First-principles data

[HSE06 hybrid DFT] CuInGeSe₄ (I-4, No. 82): theoretical least direct gap = 1.73 eV, theoretical band gap with spin-orbit coupling = 1.63 eV; vs experimental value: CuInGeSe4 (tetragonal): band gap = 1.3 eV
[r2SCAN meta-GGA] (100) FeSi-type cobalt monosilicide surface, treated as non-magnetic: work function = 4.56 eV; vs experimental value: CoSi (P213): work function = 4.87 eV (polycrystal)
[HSE06 hybrid DFT] EuDyCuS₃ (Pnma, No. 62) (remark: 4f levels left out): theoretical least direct gap = 1.43 eV
[isotropic Eliashberg theory in r²SCAN] La₂PdCu₃ (Fmmm, No. 69): superconducting temperature by isotropic Eliashberg theory = 1.4 K
[r2SCAN meta-GGA] (100) PbPdF₄ surface (I4/mcm, No. 140): surface energy = 0.37 J/m²
[HSEsol] Ca₄ZnSe₅ (R3m, No. 160): theoretical least direct gap = 2.42 eV, density = 3.23 g/cm³, energy above competing phases = 323 meV/atom
[r²SCAN+U+rVV10] LiAlTiO4 (Imma): density = 3.56 g/cm³, energy above competing phases = 41 meV/atom
[r2SCAN meta-GGA] BiZn2VO6 (P-1): static dielectric constant = 14.8
[r²SCAN+rVV10] BiSeCl (Pnma): formation energy = -0.82 eV per atom
[r2SCAN meta-GGA] Mn₆CoRu (Cmmm, No. 65): formation energy = -0.14 eV per atom
[Boltzmann equation in PET-MAD, on a structure that the potential relaxed and DFT didn't] Sc₃GaO₆ (Ia-3, No. 206), temperature: 300: share of the lattice thermal conductivity that is tunnelling between modes at 300 K by the Boltzmann equation in a learned potential = 18.01 %, share of the heat-carrying phonons' scattering that is by four-phonon collisions at 300 K by the Boltzmann equation in a learned potential = 3.2 %, free path beyond which half of the heat is carried at 300 K by the Boltzmann equation in a learned potential = 30.6 nm, lattice thermal conductivity along a at 300 K by the Boltzmann equation in a learned potential = 5.98 W/(m K), lattice thermal conductivity along b at 300 K by the Boltzmann equation in a learned potential = 5.98 W/(m K), lattice thermal conductivity along c at 300 K by the Boltzmann equation in a learned potential = 5.98 W/(m K)
[r2SCAN meta-GGA] Ba3InO (Pm-3m): formation energy = -1.40 eV per atom
[HSE06 hybrid DFT] Bi₂(SO₄)₃ (bismuth sulfate) (C2/c, No. 15): volume = 15.1 Å³ per atom
[HSE06 hybrid DFT] Tl₃TaSe₄ (thallium tantalum selenide) (I-43m, No. 217): theoretical band gap = 2.78 eV
[r2SCAN meta-GGA] (121) Ni₆Zn₅Al surface (P2/m, No. 10), treated as non-magnetic: work function = 4.87 eV
[AMSET without the carriers' screening of phonons (r²SCAN's bands fitted to HSE06's, with spin-orbit coupling)] InGa₇As₈ (F-43m, No. 216): share of polar phonons in the pure crystal's scattering of holes at 600 K = 84 %, ratio of the best axis's peak power factor with holes at 600 K by AMSET to the worst axis's at that doping = 1.0, peak power factor with holes at 600 K by AMSET along the best axis = 39.0 μW/(cm K²), conductivity with 10¹⁹ holes per cm³ at 600 K by AMSET = 114 S/cm, mobility with 10¹⁹ holes per cm³ at 600 K by AMSET = 71 cm²/(V s)
[r²SCAN+rVV10] (210) La₂InGe₂ surface (P4/mbm, No. 127): surface energy = 0.99 J/m²
[r2SCAN meta-GGA] type-I clathrate Ba₄Si₂₃: volume = 20.6 Å³ per atom
[DFT (PBEsol)] Ga (gallium) (Fm-3m, No. 225): density = 6.54 g/cm³, energy above competing phases = 18 meV/atom, states at Fermi level = 0.41 per eV per atom; vs experimental value: Ga (complex, Cmce): density = 5.91 g/cm³ (298 K)
[derived from AMSET without the carriers' screening of phonons (r²SCAN's bands fitted to HSE06's, with spin-orbit coupling), and from the phonons' Boltzmann equation (r²SCAN+rVV10)] CuZn2GaS4 (I-42m): peak figure of merit with electrons at 600 K for the lattice scaled from 300 K = 0.035
[r2SCAN meta-GGA] CaSmGa2Al2 (Imm2): volume = 20.4 Å³ per atom
[r2SCAN meta-GGA] Cd₂ZnS₃ (Imm2, No. 44): volume = 23.2 Å³ per atom
[TASK] AgZnGaS₃ (Cm, No. 8): theoretical excess of the least direct gap over the band gap in TASK = 0.06 eV
[r2SCAN meta-GGA] GdCdSn (P6₃/mmc, No. 194): density = 8.23 g/cm³, energy above competing phases = 1 meV/atom, cohesive energy = 3.35 eV/atom, states at Fermi level = 0.15 per eV per atom
[HSE06 hybrid DFT] Ba₅Sb₂O₂ (P4/mmm, No. 123): theoretical band gap = 0.88 eV
[Boltzmann equation in r²SCAN, with Te's mass set to 72.6] Al₂GeTe (I-42d, No. 122), temperature: 300, mass of: Te, mass: 72.6: share of the lattice thermal conductivity that is tunnelling between modes at 300 K by the Boltzmann equation in r2SCAN, with one element's mass changed = 1.00 %, share of the heat-carrying phonons' scattering that is by four-phonon collisions at 300 K by the Boltzmann equation in r2SCAN, with one element's mass changed = 10.0 %, free path beyond which half of the heat is carried at 300 K by the Boltzmann equation in r2SCAN, with one element's mass changed = 362.6 nm, lattice thermal conductivity along a at 300 K by the Boltzmann equation in r2SCAN, with one element's mass changed = 24.65 W/(m K), lattice thermal conductivity along b at 300 K by the Boltzmann equation in r2SCAN, with one element's mass changed = 24.65 W/(m K), lattice thermal conductivity along c at 300 K by the Boltzmann equation in r2SCAN, with one element's mass changed = 22.75 W/(m K)
[DFT (PBEsol)] Mg₆SiO₈ (Fm-3m, No. 225): magnetic moment = 0.00 μB per atom
[r²SCAN+rVV10] SbTeSe₄ (P2/m, No. 10) (remark: with spin-orbit coupling): energy above competing phases = 45 meV/atom
[Boltzmann equation in PET-OMat, on a structure that the potential relaxed and DFT didn't] Ca2VCl6 (C2/m), temperature: 300: mean width of the phonons, as a share of their frequency, at 300 K by the Boltzmann equation in a learned potential = 2.70 %, share of the lattice thermal conductivity that is tunnelling between modes at 300 K by the Boltzmann equation in a learned potential = 4.00 %, share of the heat-carrying phonons' scattering that is by four-phonon collisions at 300 K by the Boltzmann equation in a learned potential = 14.0 %, free path beyond which half of the heat is carried at 300 K by the Boltzmann equation in a learned potential = 18.7 nm
[r2SCAN meta-GGA] inverse spinel zinc orthostannate (Imma, No. 74): lattice thermal conductivity in its best direction at 300 K by the Boltzmann equation in r2SCAN = 14.96 W/(m K)
[r²SCAN+U] Li₂Fe₃F₈ (P-1, No. 2): largest atomic moment = 3.45 μB, magnetisation = 0.32 T, lead of parallel spins over the best other order = -14 meV per magnetic atom
[DFT (PBEsol)] Fe₃Co₄Al (P4/mmm, No. 123): mean spin polarisation of a current that phonons alone scatter = 89 %, largest spin polarisation along any direction of a current that phonons alone scatter = 90 %, size of the mean spin polarisation of a current that phonons alone scatter = 89 %, phonon-limited resistivity at 300 K along the best direction = 4.17 μΩ cm